Calculations on Be at an Hf site in a-Hf41Si11N48 (averaged over sites) with PBEsol on r2SCAN geometries (remark: not checked against measurements; a learned potential made the glass; some hops don't start from their lowest state; only 2 sites gave a value; sites were chosen for an easy hop of the host's atom) yield an E_m into a neighbouring V_Hf of 0.76 eV.
Calculations on an ordered monolayer of the thiol C18H38S (R-SH → RS* + ½ H2, R = octadecyl) on bare ZrN(100) (3.82 molecules per nm², 2 per cell) with r2SCAN+rVV10 on rev-vdW-DF2 geometries (remark: not checked against measurements) yield a reaction energy per molecule relative to the uncoated surface and gas-phase molecules (negative = favorable) of -3.66 eV and a WF of the uncoated surface of 2.28 eV.
Calculations on the Si_Hf–N_i pair in monoclinic hafnium(IV) oxide (charge +2, spin 1/2, about C1 symmetry, nucleus: Si with 4 O at 1.64 to 1.85 Å and 1 N at 1.78 Å, part of the defect, 1.78 Å from the atom with the most spin) with PBEsol on HSE06 geometries yield a N↑ − N↓ in the atom's Voronoi cell of 0.009 electrons.
With r2SCAN+rVV10, we obtain for a shorted capacitor of wurtzite Al0.67Sc0.33N (0001) between Mo(110) electrodes (8 cation planes thick, ordered alloy with zigzag chains of the rarer cation, bcc Mo strained to fit the film, single domain, with Si in place of all the outermost cations at its top interface, polarized toward the top interface) (remark: not checked against measurements) a P_⊥ (E = 0, mid-film structure, vs. layered hexagonal) of 111.4 μC cm⁻², an electric flux density D at mid-thickness of the film of 114.3 μC cm⁻², an out-of-plane lattice strain in the center of the film relative to bulk under the same in-plane strain of 0.7 % and a bulk-averaged out-of-plane polar cation–anion offset Δz_bulk of 0.50 Å.
Calculations on Mo_i in ordered GeSe0.25S0.75 [P-1, No. 2] (alloy with an ordered atomic arrangement) with r2SCAN+rVV10 yield a Bader charge of the Mo atom in charge state +4 of 1.19 e, a Bader charge of the Mo atom in charge state +2 of 0.84 e, a Bader charge of the Mo atom in charge state 0 of 0.64 e, a Bader charge of the Mo atom in charge state -2 of 0.75 e and a Bader charge of the Mo atom in charge state -4 of 0.58 e.
Calculations on the aqueous cleavage of the Si-O bond of SiH3-OH by HF (3 further explicit waters, etchant at 1 mol/L, associative path) with PBE0-D3(BJ)/SMD//B3LYP-D4 (remark: this method missed its lab check) yield a Gibbs free energy of the second intermediate (adduct) relative to the separated reactants at 25 °C of 9.2 kJ mol⁻¹ and a ΔG of the product complex vs. separated reactants (25 °C) of 13.6 kJ mol⁻¹.
With r2SCAN+rVV10, we obtain for restructured a-Si3N4 bearing F and NH, with 3.4 HF nm⁻² adsorbed (surface area of 1.16 nm² per cell) (remark: a rebuilt layer, which a real surface needn't reach; from a provisional projection; one patch of a glass that a learned potential made) a mean ICOHP for F-Si pairs where the added F binds to 1 Si of -8.88 eV and an ICOBI-derived mean bond order of F–Si bonds formed by added F having 1 Si in the first coordination shell of 0.65.
With PBEsol on HSE06 geometries, we obtain for the Mn_Ga–Be_i pair in wurtzite gallium mononitride (charge +2, spin 2, about Cs symmetry, nucleus: Ga with 4 N at 1.94 to 1.98 Å, 3.15 Å from the atom with the most spin, mean of 2 alike) a C_Q(⁶⁹Ga) of 8.84 MHz and a N↑ − N↓ in the atom's Voronoi cell of 0.004 electrons.
Calculations on MgZnO2(Pmc21):Ge_Mg 6.25%, 1.3×10²¹ cm⁻³ (ordered alloy, periodically repeated neutral dopants, lattice constants fixed at the undoped r2SCAN values, no SOC) with TASK on r2SCAN geometries (remark: not checked against measurements; the valence band edge is ill-defined) yield a calculated band center of the second-lowest in-gap dopant band relative to E_VBM of 1.58 eV, a calculated bottom of the second impurity band from the bottom of the gap, referenced to the valence band maximum of 1.48 eV, a calculated maximum energy of the second-lowest defect band in the gap above the VBM of 1.60 eV, a filling of the second-lowest dopant-induced band in the gap of 100 %, a share on Ge of the second-lowest impurity band in the gap of 31 % and a share on Ge's neighbours of the second-lowest impurity band in the gap of 55 %.
Calculations on Li migration by the vacancy mechanism in Pd2Si [P-62m] (on Pd's site, paired with a vacancy of Pd, rich limits set by the pure elements or spontaneous vacancies, ignoring other compounds) with r2SCAN (remark: this method missed its lab check; the whole cell distorts, so it may depend on the cell's size; diffusion in real samples may be far faster) yield an activation energy of diffusion with equilibrium vacancies, Pd-rich of 2.70 eV and an activation energy of diffusion with equilibrium vacancies, Si-rich of 1.66 eV.
With r2SCAN-D4/SMD//B3LYP-D4, we obtain for the reaction of Ti(OH)3(OTi(OH)3) with CH3COOH in water to give Ti(OH)3(OC(O)(CH3)) and Ti(OH)4 (purely implicit solvation in pure water, undissociated molecules at 1 M) (remark: checked against only a few measurements) a free energy of reaction ΔG_r (T = 25 °C) of 23.4 kJ mol⁻¹.
With DLPNO-CCSD(T)/CBS//B3LYP-D4 plus ωB97M-V/SMD solvation, we obtain for the oxidation of the silicon model compound SiH(SiH3)2–H at the Si–H bond with HO2⁻ in water (stepwise oxidation mechanism, 2 additional explicit waters, etchant concentration 1 mol/L) (remark: this method missed its lab check; the change with temperature is unreliable) a common logarithm of the transition-state theory (TST) rate per bond per second in 1 molar etchant at 80 °C of 0.5.
Calculations on MgZnO2(Pmc21):Sn_Mg 6.25%, 1.3×10²¹ cm⁻³ (ordered alloy, periodically repeated neutral dopants, lattice constants fixed at the undoped r2SCAN values, no SOC) with HSE06 on r2SCAN geometries (remark: not checked against measurements) yield a VBM energy of the doped crystal relative to the pristine VBM, after alignment at the host cores of -0.019 eV, a spectral weight retained by the valence band edge of 90 % and a Sn-projected weight of the valence-band edge of 0.1 %.
Calculations on the reaction CHCCHCCF2* → CCCHCCF2* + H* on Al/Cu-terminated θ-CuAl2(101) with rev-vdW-DF2 (remark: not checked against measurements) yield a ΔE_rxn (species adsorbed separately) of 0.20 eV.
Calculations on C_Al in wurtzite aluminium nitride [P63mc, No. 186] (spin-polarized, total moment 0 μB at charge state +1 and 1 μB at charge state 0) with DD-r2SCAN (remark: one vibration describes it poorly; from an extrapolated curve; such values missed their lab check) yield a Huang-Rhys parameter for charge state 0, from the relaxed geometry of charge state +1 of 67.
Calculations on the reaction MoO2(acac)2* → MoO2(CH3C(O)CC(CH3)O)(acac)* + H* on Mo(110) precovered with 3.4 C2H5 per nm² (1.75 nm² cell, acac: acetylacetonate) with r2SCAN+rVV10//rev-vdW-DF2 (remark: the same calculation in rev-vdW-DF2 missed its lab check on clean surfaces' barriers) yield a forward barrier E_a,fwd, referenced to the adsorbed reactant of 0.80 eV, a transition-state energy referenced to the vapour-phase reactant of -4.93 eV and a transition-state destabilisation relative to the clean surface, both energies referenced to the gas (positive = less stable) of 1.06 eV.